Compound; Case; Functional; Remark; Bond length d(I-Si) [Å]; Length of the hydrogen bond accepted from oxygen, measured between H and the acceptor [Å]; Vertical distance above the highest heavy atom of the adsorbate-free surface [Å]
(101)-oriented α-cristobalite SiO2 with a single-silanol surface concentration of 4.9 × 10¹⁴ cm⁻²; "I atom (in H2IO3Si; bonded to Si; accepting an H bond from O) of the adsorbed product of the step O-SiH2I* + O3 → O-SiHI(OOOH)* (earlier: SiH2I2 binds at O-H and loses I as HI), θ = 0.61 nm⁻²"; r2SCAN+rVV10; the product may have lower forms; 2.45; 2.80; 2.5